Relaxed structures from a DFT study of Mn in place of Ti paired with a vacancy of O at the head-to-tail 90° domain wall on (101) in tetragonal PbTiO3

They can include metastable forms and reference structures, such as a clean host or a free molecule. Learned potentials proposed many of the starting structures, and made any amorphous part.

The defect with the wall at one place (MnO155Pb52Ti51, net moment 5 μB), relaxed in r2SCAN+rVV10:
259
Lattice="5.7218 7.7498 0 -5.7218 7.7498 0 3.3436 -0.0001 37.0891" pbc="T T T"
O -4.132 5.814 0.4
O 1.59 5.814 0.399
O -4.132 9.689 0.399
O 1.59 9.689 0.4
O -1.258 1.939 0.454
O -1.258 5.814 0.454
O -1.258 9.689 0.454
O -1.258 13.564 0.454
O 0.188 3.876 1.822
O -5.534 7.751 1.822
O 0.188 7.751 1.822
O 0.188 11.626 1.822
Ti -0.003 1.939 2.085
Ti -0.004 5.813 2.085
Ti -0.003 9.688 2.085
Ti -0.003 13.563 2.085
Pb 2.759 3.876 2.219
Pb -2.963 7.751 2.219
Pb 2.759 7.75 2.219
Pb 2.759 11.625 2.218
O 1.536 1.939 3.256
O -1.326 5.813 3.271
O 1.535 5.814 3.257
O 4.396 5.813 3.272
O -1.326 9.689 3.272
O 1.536 9.688 3.256
O 4.396 9.688 3.272
O 1.536 13.564 3.256
O 2.844 3.876 4.675
O -2.877 7.751 4.675
O 2.844 7.751 4.675
O 2.844 11.626 4.674
Ti -3.127 5.813 4.948
Ti 2.594 5.814 4.949
Ti -3.127 9.688 4.949
Ti 2.594 9.688 4.949
Pb -0.382 3.876 5.065
Pb -0.382 7.751 5.065
Pb 5.34 7.751 5.064
Pb -0.382 11.626 5.064
O 1.281 1.939 6.121
O -1.571 5.813 6.114
O 1.281 5.813 6.121
O 4.151 5.813 6.115
O -1.571 9.689 6.115
O 1.281 9.688 6.12
O 4.151 9.688 6.115
O 1.282 13.563 6.12
O -0.278 3.876 7.541
O -0.278 7.751 7.54
O 5.445 7.751 7.541
O -0.277 11.626 7.541
Ti -0.536 1.938 7.809
Ti -0.536 5.813 7.809
Ti -0.536 9.689 7.809
Ti -0.536 13.563 7.809
Pb 2.208 3.876 7.931
Pb -3.513 7.752 7.929
Pb 2.208 7.751 7.931
Pb 2.208 11.625 7.929
O 1.03 1.939 8.971
O -1.848 5.813 8.981
O 1.028 5.814 8.973
O 3.876 5.814 8.985
O -1.846 9.69 8.985
O 1.03 9.687 8.971
O 3.876 9.688 8.985
O 1.03 13.563 8.97
O 2.313 3.877 10.402
O -3.407 7.752 10.399
O 2.313 7.75 10.402
O 2.315 11.625 10.399
Ti 2.061 1.939 10.67
Ti 2.061 5.814 10.671
Ti 2.061 9.688 10.671
Ti 2.064 13.563 10.665
Pb -0.92 3.871 10.786
Pb 4.802 7.749 10.792
Pb -0.92 7.756 10.786
Pb -0.92 11.628 10.792
O 0.74 1.938 11.838
O -2.096 5.814 11.828
O 0.742 5.814 11.843
O 3.619 5.814 11.839
O -2.104 9.69 11.839
O 0.74 9.69 11.838
O 3.618 9.687 11.84
O 0.744 13.564 11.835
O -0.805 3.874 13.253
O -0.806 7.753 13.253
O 4.915 7.751 13.258
O -0.807 11.626 13.258
Ti -1.019 5.813 13.52
Ti 4.695 5.813 13.541
Ti -1.025 9.689 13.536
Ti 4.697 9.687 13.537
Pb 1.722 3.877 13.622
Pb -4.002 7.748 13.621
Pb 1.721 7.749 13.622
Pb 1.72 11.627 13.621
O 0.516 1.941 14.674
O -2.358 5.813 14.694
O 0.521 5.814 14.678
O 3.359 5.813 14.72
O -2.359 9.695 14.726
O 0.516 9.686 14.674
O 3.363 9.682 14.726
O 0.521 13.564 14.668
O 1.869 3.878 16.078
O 1.87 7.747 16.079
O -3.865 7.762 16.069
O 1.856 11.614 16.07
Ti 1.872 1.949 16.343
Ti 1.858 5.812 16.344
Ti 1.871 9.675 16.343
Ti 1.867 13.562 16.342
Pb -1.003 3.887 16.46
Pb -1.004 7.736 16.46
Pb 4.768 7.769 16.486
Pb -0.954 11.604 16.486
O 0.413 1.971 17.532
O -2.412 5.813 17.492
O 0.418 5.813 17.546
O 3.276 5.81 17.504
O -2.457 9.653 17.524
O 0.413 9.654 17.533
O 3.264 9.723 17.524
O 0.472 13.564 17.511
O -1.031 3.894 18.911
O -1.032 7.729 18.912
O 4.738 7.841 18.942
O -0.981 11.533 18.943
Mn 4.788 5.812 19.012
Ti -0.786 5.811 19.179
Ti -0.736 9.693 19.193
Ti 4.986 9.681 19.193
Pb 2.232 3.881 19.34
Pb 2.232 7.741 19.34
Pb -3.459 7.795 19.254
Pb 2.262 11.574 19.252
O 0.562 1.976 20.403
O -2.39 5.811 20.361
O 0.494 5.811 20.398
O 3.333 5.809 20.44
O -2.336 9.634 20.368
O 0.563 9.647 20.402
O 3.386 9.74 20.367
O 2.079 3.85 21.83
O -3.698 7.698 21.753
O 2.08 7.772 21.828
O 2.024 11.674 21.754
Ti 2.318 1.91 22.029
Ti 2.318 9.713 22.029
Ti 2.362 5.811 22.064
Ti 2.405 13.561 22.106
Pb -0.374 3.872 22.158
Pb -0.374 7.751 22.158
Pb 5.279 7.794 22.198
Pb -0.443 11.579 22.196
O 0.747 13.562 23.147
O 0.746 1.9 23.211
O 0.761 5.812 23.234
O -2.098 9.662 23.213
O 0.746 9.723 23.21
O 3.624 9.71 23.213
O -2.04 5.812 23.291
O 3.65 5.811 23.277
O 5.178 7.751 24.614
O -0.544 11.622 24.613
O -0.504 3.865 24.664
O -0.504 7.759 24.664
Ti -0.255 5.812 24.909
Ti 5.437 5.812 24.872
Ti -0.267 9.677 24.919
Ti 5.454 9.697 24.919
Pb 2.703 3.881 25.028
Pb 2.703 7.744 25.029
Pb -3.011 7.758 25.055
Pb 2.71 11.617 25.055
O 1.038 13.562 26.037
O 1.049 1.92 26.087
O -1.82 5.812 26.092
O 1.056 5.812 26.092
O 3.902 5.812 26.08
O -1.826 9.694 26.081
O 1.049 9.705 26.087
O 3.895 9.68 26.081
O 2.608 3.875 27.511
O -3.109 7.749 27.508
O 2.608 7.751 27.511
O 2.613 11.627 27.509
Ti 2.872 1.942 27.78
Ti 2.873 5.813 27.771
Ti 2.872 9.684 27.78
Ti 2.885 13.563 27.779
Pb 0.131 3.88 27.899
Pb 0.131 7.747 27.899
Pb 5.85 7.745 27.895
Pb 0.128 11.632 27.895
O 1.309 1.935 28.939
O 1.308 5.813 28.94
O 4.181 5.814 28.949
O 1.309 9.691 28.939
O 1.306 13.563 28.93
O -1.534 5.813 28.959
O -1.539 9.691 28.953
O 4.183 9.686 28.953
O 0.033 3.875 30.373
O 5.753 7.75 30.368
O 0.033 7.752 30.373
O 0.031 11.627 30.368
Ti 0.293 5.814 30.641
Ti 6.015 5.814 30.637
Ti 0.292 9.69 30.64
Ti 6.014 9.688 30.64
Pb 3.273 3.878 30.76
Pb 3.273 7.75 30.76
Pb -2.449 7.753 30.763
Pb 3.273 11.625 30.763
O 1.608 1.937 31.809
O -1.268 5.814 31.808
O 1.61 5.814 31.81
O 4.454 5.814 31.805
O -1.269 9.69 31.806
O 1.609 9.691 31.809
O 4.453 9.687 31.806
O 1.61 13.564 31.805
O 3.169 3.877 33.235
O -2.552 7.751 33.235
O 3.168 7.751 33.235
O 3.17 11.626 33.235
Ti 3.415 1.94 33.505
Ti 3.415 5.814 33.504
Ti 3.415 9.688 33.504
Ti 3.417 13.564 33.505
Pb 0.679 3.876 33.615
Pb 0.679 7.752 33.615
Pb 6.4 7.751 33.615
Pb 0.679 11.627 33.615
O 1.856 1.939 34.663
O -0.984 5.814 34.68
O 1.856 5.814 34.663
O 4.737 5.814 34.678
O -0.984 9.69 34.678
O 1.856 9.689 34.663
O 4.737 9.688 34.678
O 1.856 13.564 34.662
O 0.546 3.876 36.074
O 0.546 7.751 36.074
O 6.268 7.751 36.074
O 0.546 11.626 36.074
Pb 3.693 3.876 36.446
Ti 0.719 5.814 36.357
Ti 6.441 5.814 36.357
Pb -2.029 7.751 36.447
Pb 3.693 7.751 36.446
Ti 0.719 9.689 36.357
Ti 6.441 9.689 36.357
Pb 3.693 11.625 36.447

The defect with the wall at one place (MnO155Pb52Ti51, net moment 5 μB), relaxed in r2SCAN+rVV10:
259
Lattice="5.7218 7.7498 0 -5.7218 7.7498 0 2.8701 -0.0001 37.0891" pbc="T T T"
O 1.38 1.938 0.395
O -1.466 5.814 0.448
O 1.38 5.813 0.395
O 4.256 5.813 0.448
O -1.466 9.689 0.448
O 1.38 9.688 0.395
O 4.255 9.688 0.448
O 1.38 13.563 0.395
O -0.017 3.877 1.816
O -0.016 7.751 1.816
O 5.705 7.751 1.816
O -0.017 11.626 1.816
Ti -0.209 1.94 2.079
Ti -0.209 5.814 2.078
Ti -0.208 9.689 2.078
Ti -0.209 13.564 2.078
Pb 2.551 3.877 2.21
Pb -3.171 7.752 2.21
Pb 2.551 7.752 2.21
Pb 2.551 11.628 2.21
O 1.333 5.815 3.25
O 1.333 1.939 3.25
O -1.529 5.814 3.266
O 4.193 5.814 3.266
O -1.529 9.689 3.266
O 1.333 9.689 3.25
O 4.193 9.69 3.266
O 1.333 13.565 3.251
O 2.649 3.877 4.667
O -3.072 7.753 4.667
O 2.649 7.753 4.667
O 2.649 11.627 4.667
Ti -3.321 5.815 4.94
Ti 2.401 5.816 4.939
Ti -3.32 9.69 4.94
Ti 2.401 9.691 4.94
Pb -0.575 3.878 5.054
Pb -0.575 7.753 5.054
Pb 5.146 7.753 5.055
Pb -0.576 11.628 5.055
O 1.091 1.94 6.115
O -1.761 5.815 6.105
O 1.091 5.816 6.114
O 3.96 5.815 6.106
O -1.762 9.691 6.106
O 1.091 9.691 6.115
O 3.96 9.69 6.106
O 1.092 13.565 6.116
O -0.461 3.878 7.53
O -0.462 7.754 7.53
O 5.26 7.753 7.531
O -0.462 11.628 7.531
Ti -0.719 1.941 7.798
Ti -0.719 5.816 7.796
Ti -0.719 9.691 7.798
Ti -0.72 13.566 7.797
Pb 2.026 3.878 7.921
Pb -3.696 7.753 7.922
Pb 2.026 7.755 7.921
Pb 2.026 11.629 7.922
O 0.845 1.94 8.965
O -2.029 5.816 8.971
O 0.845 5.816 8.962
O 3.692 5.816 8.972
O -2.028 9.691 8.974
O 0.845 9.691 8.965
O 3.694 9.692 8.974
O 0.843 13.566 8.968
O 2.135 3.878 10.39
O -3.585 7.754 10.394
O 2.135 7.754 10.391
O 2.135 11.628 10.393
Ti 1.876 1.94 10.661
Ti 1.878 5.816 10.656
Ti 1.876 9.692 10.661
Ti 1.875 13.566 10.661
Pb -1.102 3.876 10.778
Pb -1.102 7.756 10.778
Pb 4.621 7.753 10.781
Pb -1.101 11.629 10.781
O 0.566 1.94 11.837
O -2.277 5.815 11.814
O 0.568 5.816 11.832
O 3.445 5.815 11.818
O -2.282 9.696 11.825
O 0.567 9.691 11.837
O 3.44 9.687 11.825
O 0.572 13.566 11.844
O -1.001 3.874 13.252
O -1.003 7.757 13.251
O 4.728 7.752 13.253
O -0.992 11.629 13.255
Ti -1.261 5.815 13.513
Ti 4.47 5.816 13.522
Ti -1.256 9.693 13.523
Ti 4.466 9.688 13.524
Pb 1.483 3.879 13.631
Pb 1.484 7.751 13.632
Pb -4.239 7.75 13.655
Pb 1.483 11.63 13.655
O 0.302 1.935 14.696
O -2.579 5.815 14.677
O 0.296 5.817 14.679
O 3.143 5.814 14.674
O -2.569 9.708 14.7
O 0.303 9.691 14.696
O 3.152 9.674 14.699
O 0.296 13.568 14.711
O 1.588 3.878 16.095
O 1.593 7.75 16.098
O -4.117 7.767 16.129
O 1.598 11.613 16.126
Ti 1.362 1.955 16.389
Ti 1.334 5.814 16.376
Ti 1.363 9.673 16.388
Ti 1.376 13.564 16.399
Pb 4.091 3.873 16.491
Pb -1.612 7.756 16.485
Pb 4.094 7.753 16.495
Pb 4.109 11.619 16.485
O -2.775 5.811 17.504
O 2.883 5.808 17.472
O -2.812 9.708 17.543
O 2.909 9.68 17.541
O 0.042 1.967 17.592
O 0.032 5.816 17.597
O 0.044 9.657 17.593
O 0.129 13.567 17.642
O -1.533 7.732 18.93
O 4.202 11.643 18.931
O 4.333 7.81 19.004
O -1.369 11.566 19.012
Mn 4.175 5.812 19.067
Ti -1.523 5.811 19.199
Ti 4.291 9.648 19.221
Ti -1.431 9.727 19.221
Pb 1.494 11.497 19.248
Pb 1.51 0.119 19.252
Pb 1.374 3.941 19.373
Pb 1.383 7.681 19.373
O 2.785 1.915 20.393
O -0.121 5.815 20.396
O -0.03 9.603 20.403
O 2.784 9.714 20.392
O 5.69 9.764 20.404
O 2.689 13.56 20.356
O 2.68 5.806 20.466
O 7.053 7.694 21.708
O 1.327 11.677 21.707
O 1.398 3.853 21.845
O 1.404 7.768 21.845
Ti 1.609 1.918 22.024
Ti 1.609 9.704 22.024
Ti 1.678 5.81 22.062
Ti 1.694 13.559 22.093
Pb -1.084 3.873 22.161
Pb -1.082 7.746 22.159
Pb 4.558 7.794 22.187
Pb -1.166 11.576 22.185
O 5.777 5.811 23.135
O 2.921 1.903 23.213
O 0.064 5.811 23.239
O 5.779 9.644 23.21
O 0.057 9.724 23.21
O 2.921 9.72 23.213
O 2.965 5.809 23.288
O 2.973 13.559 23.276
O 4.479 3.87 24.613
O 4.478 7.75 24.613
O -1.205 7.757 24.661
O 4.519 11.613 24.66
Ti -0.949 5.81 24.907
Ti 4.731 5.81 24.866
Ti -0.969 9.676 24.916
Ti 4.752 9.693 24.917
Pb 2.001 3.877 25.025
Pb 2.001 7.743 25.025
Pb -3.715 7.755 25.051
Pb 2.007 11.615 25.051
O 6.057 5.81 26.029
O 3.195 1.941 26.078
O 0.358 5.811 26.094
O 3.204 5.81 26.081
O 0.347 9.702 26.084
O 3.195 9.68 26.079
O 6.069 9.667 26.084
O 3.201 13.559 26.085
O 1.908 3.872 27.509
O 1.909 7.749 27.509
O 7.634 7.746 27.504
O 1.912 11.624 27.504
Ti 2.173 1.939 27.777
Ti 2.174 5.81 27.768
Ti 2.173 9.681 27.777
Ti 2.186 13.56 27.772
Pb -0.569 3.876 27.895
Pb -0.569 7.745 27.895
Pb 5.151 7.741 27.889
Pb -0.571 11.63 27.889
O 3.483 1.937 28.949
O 0.609 5.811 28.937
O 3.481 5.811 28.947
O 6.328 5.811 28.923
O 0.609 9.688 28.935
O 3.483 9.684 28.949
O 6.331 9.682 28.935
O 3.488 13.56 28.954
O 5.056 3.875 30.364
O -0.664 7.749 30.369
O 5.055 7.747 30.364
O 5.058 11.622 30.369
Ti -0.402 5.811 30.637
Ti 5.319 5.811 30.632
Ti -0.403 9.687 30.635
Ti 5.318 9.685 30.635
Pb 2.577 3.876 30.755
Pb 2.577 7.747 30.754
Pb -3.145 7.75 30.758
Pb 2.577 11.623 30.758
O 3.757 1.938 31.802
O 0.914 5.811 31.806
O 3.758 5.811 31.8
O 6.636 5.811 31.799
O 0.913 9.688 31.805
O 3.757 9.685 31.801
O 6.635 9.684 31.805
O 3.759 13.561 31.803
O 2.477 3.874 33.231
O 2.477 7.749 33.231
O 8.2 7.749 33.23
O 2.478 11.624 33.23
Ti 2.725 1.938 33.5
Ti 2.724 5.812 33.499
Ti 2.725 9.686 33.5
Ti 2.726 13.562 33.5
Pb -0.012 3.875 33.609
Pb 5.709 7.75 33.609
Pb -0.012 7.75 33.609
Pb -0.013 11.625 33.609
O 4.048 1.938 34.673
O 1.167 5.812 34.658
O 4.048 5.812 34.673
O 6.888 5.812 34.657
O 1.167 9.687 34.658
O 4.048 9.687 34.673
O 6.889 9.687 34.658
O 4.048 13.562 34.675
O 5.583 3.875 36.07
O -0.139 7.75 36.07
O 5.583 7.75 36.07
O 5.583 11.625 36.07
Pb 3.005 3.877 36.439
Ti 0.034 5.813 36.352
Ti 5.755 5.813 36.352
Pb -2.717 7.751 36.44
Pb 3.005 7.751 36.439
Ti 0.034 9.688 36.352
Ti 5.755 9.688 36.352
Pb 3.005 11.626 36.44

The defect with the wall at one place (MnO155Pb52Ti51, net moment 5 μB), relaxed in r2SCAN+rVV10:
259
Lattice="5.7218 7.7498 0 -5.7218 7.7498 0 2.6089 -0.0001 37.0891" pbc="T T T"
O 1.341 1.938 0.394
O -1.507 5.814 0.449
O 1.341 5.813 0.394
O 4.215 5.814 0.449
O -1.507 9.689 0.449
O 1.341 9.688 0.394
O 4.215 9.689 0.449
O 1.342 13.563 0.394
O -0.057 3.878 1.816
O -0.057 7.753 1.816
O 5.665 7.752 1.816
O -0.057 11.628 1.816
Ti -0.248 1.941 2.074
Ti -0.248 5.816 2.073
Ti -0.248 9.691 2.074
Ti -0.248 13.566 2.074
Pb 2.513 3.88 2.203
Pb -3.209 7.755 2.203
Pb 2.513 7.755 2.203
Pb 2.513 11.63 2.203
O 1.293 1.941 3.249
O 1.293 5.816 3.248
O 1.293 9.691 3.249
O 1.293 13.566 3.25
O -1.568 5.816 3.264
O 4.153 5.816 3.264
O -1.568 9.691 3.265
O 4.153 9.691 3.265
O 2.61 3.879 4.666
O -3.111 7.754 4.666
O 2.61 7.755 4.666
O 2.61 11.63 4.666
Ti -3.361 5.818 4.934
Ti 2.361 5.818 4.933
Ti -3.361 9.693 4.934
Ti 2.361 9.693 4.934
Pb -0.617 3.881 5.046
Pb -0.616 7.756 5.046
Pb 5.105 7.756 5.047
Pb -0.617 11.631 5.047
O 1.052 1.942 6.112
O -1.801 5.817 6.104
O 1.051 5.818 6.11
O 3.921 5.818 6.105
O -1.801 9.693 6.106
O 1.052 9.694 6.112
O 3.92 9.692 6.106
O 1.053 13.568 6.114
O -0.497 3.88 7.529
O -0.497 7.756 7.528
O 5.224 7.755 7.529
O -0.498 11.631 7.53
Ti -0.755 1.944 7.791
Ti -0.755 5.819 7.79
Ti -0.755 9.693 7.791
Ti -0.757 13.568 7.792
Pb 1.989 3.879 7.909
Pb -3.734 7.755 7.912
Pb 1.989 7.758 7.91
Pb 1.988 11.632 7.913
O 0.812 1.941 8.961
O -2.061 5.818 8.97
O 0.814 5.818 8.956
O 3.656 5.819 8.969
O -2.061 9.692 8.973
O 0.812 9.695 8.961
O 3.661 9.695 8.973
O 0.809 13.568 8.966
O 2.11 3.879 10.385
O -3.61 7.755 10.39
O 2.11 7.757 10.385
O 2.111 11.631 10.39
Ti 1.857 5.818 10.641
Ti 1.853 1.941 10.65
Ti 1.853 9.695 10.651
Ti 1.851 13.568 10.653
Pb -1.125 3.878 10.768
Pb -1.126 7.757 10.768
Pb 4.597 7.758 10.771
Pb -1.125 11.628 10.771
O 0.545 1.94 11.829
O -2.3 5.818 11.814
O 0.547 5.818 11.818
O 3.424 5.818 11.812
O -2.305 9.698 11.825
O 0.545 9.696 11.829
O 3.417 9.688 11.825
O 0.552 13.568 11.843
O -1.007 3.874 13.245
O -1.008 7.76 13.245
O 4.721 7.753 13.247
O -1.001 11.631 13.247
Ti -1.266 5.816 13.504
Ti 4.464 5.817 13.506
Ti -1.263 9.693 13.515
Ti 4.459 9.69 13.515
Pb 1.482 3.881 13.604
Pb -4.241 7.746 13.639
Pb 1.482 7.75 13.604
Pb 1.481 11.635 13.639
O 0.304 5.816 14.648
O 0.307 1.929 14.682
O -2.572 5.816 14.683
O 3.138 5.816 14.657
O -2.569 9.7 14.699
O 0.307 9.703 14.682
O 3.153 9.683 14.699
O 0.294 13.566 14.712
O 1.608 3.872 16.072
O -4.097 7.759 16.126
O 1.608 7.758 16.072
O 1.624 11.621 16.126
Ti 1.38 1.956 16.348
Ti 1.352 5.814 16.339
Ti 1.381 9.672 16.348
Ti 1.373 13.564 16.388
Pb -1.605 3.881 16.5
Pb -1.605 7.745 16.5
Pb 4.095 7.742 16.5
Pb -1.627 11.635 16.5
O 2.895 5.813 17.437
O -2.77 5.814 17.522
O 0.055 5.814 17.548
O 0.087 1.955 17.562
O -2.781 9.71 17.554
O 0.088 9.672 17.562
O 2.94 9.668 17.553
O 0.125 13.564 17.631
O -1.499 3.894 18.943
O -1.499 7.731 18.943
O 4.349 7.801 19.033
O -1.371 11.573 19.035
Mn 4 5.812 19.12
Ti -1.743 5.811 19.242
Pb 6.836 7.925 19.221
Ti -1.662 9.705 19.246
Ti 4.06 9.668 19.246
Pb 1.114 11.444 19.22
Pb 1.055 3.955 19.346
Pb 1.054 7.666 19.346
O 2.682 1.919 20.432
O -0.229 5.812 20.4
O -0.123 9.607 20.375
O 2.682 9.702 20.432
O 5.598 9.764 20.374
O 2.584 13.56 20.405
O 2.572 5.806 20.54
O 6.837 7.677 21.693
O 1.117 11.691 21.695
O 1.211 3.845 21.875
O 1.213 7.773 21.874
Ti 1.379 1.919 22.034
Ti 1.488 5.808 22.044
Ti 1.38 9.698 22.034
Ti 1.479 13.558 22.103
Pb 4.315 3.833 22.193
Pb -1.298 3.881 22.191
Pb -1.297 7.734 22.19
Pb 4.314 7.783 22.196
O 2.702 1.881 23.226
O 5.562 5.809 23.151
O 5.568 9.638 23.218
O -0.153 9.728 23.218
O 2.702 9.735 23.227
O -0.157 5.809 23.253
O 2.746 5.808 23.323
O 2.754 13.559 23.295
O 4.256 3.865 24.627
O 4.255 7.75 24.627
O -1.42 7.756 24.668
O 4.302 11.61 24.668
Ti -1.167 5.808 24.915
Ti 4.505 5.807 24.875
Ti -1.197 9.677 24.926
Ti 4.524 9.688 24.927
Pb 1.774 3.882 25.022
Pb 1.774 7.733 25.023
Pb -3.942 7.755 25.056
Pb 1.78 11.61 25.056
O 5.833 5.808 26.04
O 2.973 1.935 26.093
O 0.142 5.808 26.103
O 2.982 5.808 26.099
O 0.123 9.702 26.091
O 2.973 9.681 26.093
O 5.845 9.663 26.091
O 2.981 13.557 26.101
O 1.673 3.868 27.52
O 1.673 7.747 27.519
O 7.397 7.743 27.515
O 1.675 11.622 27.515
Ti 1.934 1.938 27.782
Ti 1.936 5.808 27.773
Ti 1.934 9.678 27.783
Ti 1.95 13.558 27.776
Pb -0.806 3.873 27.899
Pb -0.806 7.742 27.899
Pb 4.914 7.736 27.891
Pb -0.808 11.629 27.892
O 0.366 5.808 28.946
O 6.086 5.808 28.933
O 0.367 9.686 28.944
O 6.089 9.68 28.944
O 3.242 1.934 28.96
O 3.24 5.808 28.959
O 3.242 9.682 28.96
O 3.247 13.558 28.965
O 4.798 3.872 30.371
O -0.921 7.747 30.375
O 4.798 7.745 30.371
O 4.8 11.62 30.374
Ti -0.664 5.809 30.638
Ti 5.057 5.809 30.633
Ti -0.665 9.685 30.636
Ti 5.056 9.682 30.636
Pb 2.316 3.874 30.753
Pb -3.406 7.748 30.755
Pb 2.316 7.745 30.753
Pb 2.316 11.621 30.755
O 3.492 1.935 31.807
O 0.649 5.809 31.813
O 3.493 5.809 31.806
O 6.371 5.809 31.806
O 0.648 9.686 31.811
O 3.492 9.683 31.807
O 6.369 9.682 31.811
O 3.493 13.559 31.809
O 2.195 3.873 33.233
O 2.195 7.748 33.233
O 7.918 7.748 33.232
O 2.196 11.623 33.232
Ti 2.44 1.937 33.496
Ti 2.44 5.811 33.495
Ti 2.44 9.685 33.496
Ti 2.441 13.561 33.496
Pb -0.295 3.874 33.604
Pb -0.295 7.75 33.604
Pb 5.426 7.749 33.604
Pb -0.296 11.625 33.604
O 3.758 1.937 34.677
O 0.878 5.811 34.659
O 3.757 5.811 34.676
O 6.6 5.811 34.658
O 0.878 9.686 34.659
O 3.757 9.686 34.677
O 6.6 9.686 34.659
O 3.758 13.561 34.678
O 5.284 3.875 36.069
O -0.438 7.75 36.07
O 5.284 7.75 36.069
O 5.284 11.625 36.07
Ti -0.263 5.814 36.347
Ti 5.459 5.814 36.347
Ti -0.263 9.689 36.347
Ti 5.459 9.689 36.347
Pb 2.713 3.878 36.432
Pb -3.009 7.753 36.433
Pb 2.713 7.752 36.432
Pb 2.713 11.627 36.433
